DFT results

With transition-state theory on optB88-vdW//r2SCAN+rVV10, we obtain for the reaction Hf(NMe2)4 → Hf(NMe2)3* + NMe2* (Hf(NMe2)4 = tetrakis(dimethylamido)hafnium) at a full inhibitor layer of butanethiol (bound by BuSH → C4H9S* + ½ H2; 5.9 per nm²), less one molecule per cell, on bare (100) face of copper (1.01 nm² periodic slab, gas held at 10 Pa) (remark: not checked against measurements; a surface atom is drawn up, over an unknown barrier; from a constrained structure, not a true saddle; its electronic state is in doubt; the reference layer relaxed to a lower form; with estimated vibrations) a base-10 logarithm of the unimolecular rate constant from the adsorbed state in s⁻¹ at 250 °C of -29.0.

Calculations on MoO2Cl2 adsorbed on 2×1 reconstruction of Si(100) with one NH<sub>2</sub> and one H coadsorbed on each dimer and NH<sub>2</sub> at the same end of every dimer in a row (simulation cell cross-section 1.18 nm²) with r2SCAN+rVV10 yield a d<sub>min</sub>(Mo_molecule–N_surface) of 2.34 Å, a d<sub>min</sub>(Cl_molecule–H_surface) of 2.45 Å and a largest relative Mo–Cl bond length change (elongation) in the adsorbed molecule of 8 %.

Calculations on the reaction MoCl5 → MoCl4* + Cl* at a full inhibitor layer of butylphosphonic acid (bound by BuPO3H2 + OH* → PC4H10O3* + H2O; 3.4 per nm²), less one molecule per cell, on amorphous MoO3 with 4.1 OH per nm² (a model of molybdenum's native oxide) (1.46 nm² cell) with optB88-vdW//r2SCAN+rVV10 (remark: not checked against measurements; a product has no bond to the surface, and might desorb; a surface atom is drawn up, over an unknown barrier; its electronic state is in doubt; may be too low, as electrons probably enter the slab's coarsely sampled conduction band; one patch of a glass that a learned potential made; the reference layer relaxed to a lower form) yield an adsorbed-product state energy with respect to the isolated reactants of -0.80 eV.

With transition-state theory on r2SCAN+rVV10, we obtain for (2,4-dimethylpentadienyl)(ethylcyclopentadienyl)ruthenium adsorbed on bare (0001) face of cobalt (simulation cell cross-section 0.84 nm²) (remark: a lower, reacted state exists) an Arrhenius activation energy for molecular desorption (250 °C) of 1.19 eV, a log10 of the attempt frequency for molecular desorption in s⁻¹ at 250 °C of 17.6, a log10 of the first-order rate constant for molecular desorption in s⁻¹ at 150 °C of 3.3, a log10 of the first-order rate constant for molecular desorption in s⁻¹ at 250 °C of 6.1, a log10 of the first-order rate constant for molecular desorption in s⁻¹ at 350 °C of 7.9 and a log10 of the first-order rate constant for molecular desorption in s⁻¹ at 450 °C of 9.2.

Calculations on the reaction [C6H6N]* + Ta(NMe2)5 → NMe2* + [C6H6N]Ta(NMe2)4* (Ta(NMe2)5 = pentakis(dimethylamido)tantalum) at a full inhibitor layer of aniline (bound by aniline → C6H6N* + ½ H2; 2.7 per nm²), less one molecule per cell, on bare (110) face of tungsten (1.48 nm² periodic slab, gas held at 10 Pa) with transition-state theory on rev-vdW-DF2//r2SCAN+rVV10 (remark: not checked against measurements; from a constrained structure, not a true saddle; with estimated vibrations) yield a log10 of the site-normalized net reaction rate in s⁻¹ at 150 °C, with competing channels neglected of -18.2, a log10 of the site-normalized net reaction rate in s⁻¹ at 250 °C, with competing channels neglected of -15.9 and a log10 of the site-normalized net reaction rate in s⁻¹ at 350 °C, with competing channels neglected of -14.3.

With optB88-vdW//r2SCAN+rVV10, we obtain for the reaction Ru(EtCp)2 → C14H17Ru* + H* (by C-H scission; Ru(EtCp)2 = bis(ethylcyclopentadienyl)ruthenium) at a full inhibitor layer of butylsilane (bound by SiH3(nBu) → SiC4H10* + H2; 6.3 per nm²) on bare (0001) face of ruthenium (simulation cell cross-section 1.57 nm²) (remark: not checked against measurements; a surface atom is drawn up, over an unknown barrier; from a constrained structure, not a true saddle; the reference layer relaxed to a lower form) an apparent activation energy relative to the separated reactants of 6.04 eV, an E<sub>a</sub> from the adsorbed state of 6.94 eV and an inhibitor-induced shift in transition-state energy (inhibited minus uninhibited surface, each at its best site) of 7.71 eV.

Calculations on the reaction Si-H* + Ru(tmm)(CO)3 → Si-Ru(CO)3(tmm·H)* (Ru(tmm)(CO)3 = tricarbonyl(trimethylenemethane)ruthenium) on 4H-SiC(0001), with one H on each top Si atom (0.98 nm² cell, gas at 10 Pa) with transition-state theory on optB88-vdW//r2SCAN+rVV10 (remark: r2SCAN+rVV10 missed its lab check on sticking probabilities; on the hexagonally stacked one of this polytype's two terraces; with estimated vibrations) yield a base-10 logarithm of the unimolecular rate constant from the adsorbed state in s⁻¹ at 250 °C of -7.2.

With transition-state theory on optB88-vdW//r2SCAN+rVV10, we obtain for the reaction Ru(PhEt)(Et-chd) → Ru(PhEt)* + Et-chd (Ru(PhEt)(Et-chd) = (1-ethyl-1,4-cyclohexadiene)(ethylbenzene)ruthenium) on amorphous WO<sub>3</sub> with 4.1 OH/nm² (model of the native oxide on W) (1.46 nm² periodic slab, gas held at 10 Pa) (remark: r2SCAN+rVV10 missed its lab check on sticking probabilities; a lower path may exist; an electron probably moves on adsorption; an upper limit; crowded by its periodic images; from a constrained structure, not a true saddle; its electronic state is in doubt; one patch of a glass that a learned potential made; the adsorbed molecule is an ion; with estimated vibrations) a log10 of the site-normalized net reaction rate in s⁻¹ at 150 °C, with competing channels neglected of 0.8, a log10 of the site-normalized net reaction rate in s⁻¹ at 250 °C, with competing channels neglected of 2.1, a log10 of the site-normalized net reaction rate in s⁻¹ at 350 °C, with competing channels neglected of 1.6 and a log10 of the site-normalized net reaction rate in s⁻¹ at 450 °C, with competing channels neglected of 1.1.

Calculations on the reaction O-H* + Hf(NMe2)4 → O-Hf(NMe2)3* + HNMe2 (Hf(NMe2)4 = tetrakis(dimethylamido)hafnium) at a full inhibitor layer of phenylphosphonic acid (bound by PhPO3H2 + OH* → PC6H5O3* + H* + H2O; 3.3 per nm²) on amorphous HfO2 with 6.7 OH per nm² (1.19 nm² cell, gas at 10 Pa) with transition-state theory on r2SCAN+rVV10 (remark: not checked against measurements; a lower path may exist; one patch of a glass that a learned potential made; with estimated vibrations) yield a log10 of the frequency factor for reaction of the adsorbed molecule in s⁻¹ at 250 °C of 9.9 and a base-10 logarithm of the unimolecular rate constant from the adsorbed state in s⁻¹ at 250 °C of -15.4.

With transition-state theory on optB88-vdW//r2SCAN+rVV10, we obtain for the reaction RuO4 → Ru* + O* + O* + O* + O* (in which further bonds part too) on bare (110) face of tantalum (1.23 nm² periodic slab, gas held at 10 Pa) (remark: r2SCAN+rVV10 missed its lab check on sticking probabilities; a higher saddle may lie on the way; a lower, reacted state exists; a structure isn't fully relaxed; other bonds change too) a log10 of the site-normalized net reaction rate in s⁻¹ at 150 °C, with competing channels neglected of 4.3, a log10 of the site-normalized net reaction rate in s⁻¹ at 250 °C, with competing channels neglected of 4.3, a log10 of the site-normalized net reaction rate in s⁻¹ at 350 °C, with competing channels neglected of 4.2 and a log10 of the site-normalized net reaction rate in s⁻¹ at 450 °C, with competing channels neglected of 4.2.

With r2SCAN+rVV10, we obtain for the reaction C5H7O2* + H2 → Hacac + H* at a full inhibitor layer of acetylacetone (enol) (bound by Hacac → C5H7O2* + ½ H2; 2.4 per nm²) on bare (111) face of platinum (simulation cell cross-section 1.67 nm²) (remark: this method missed its lab check on layers' densities and losses; the saddle may be that of another motion) an E<sub>a</sub> from the adsorbed state of 0.32 eV, an apparent activation energy relative to the separated reactants of 0.26 eV and a largest step barrier relative to a minimum on the path of 1.00 eV.

With HSE06-D3(BJ)//r2SCAN+rVV10, we obtain for the reaction Mo(C6H6)(C6H6·H)* + H2 → Mo(C6H6·H)(H2)* + C6H6 (with the co-reactant's H-H bond parted) on amorphous Ta2O5 with 4.7 OH per nm², carrying the product of O-H* + Mo(C6H6)2 → O-Mo(C6H6)(C6H6·H)* (1.27 nm² cell) (remark: not checked against measurements; one patch of a glass that a learned potential made; the slab has a lower form) a reaction energy to the fully separated products, referenced to the separated reactants of 1.18 eV.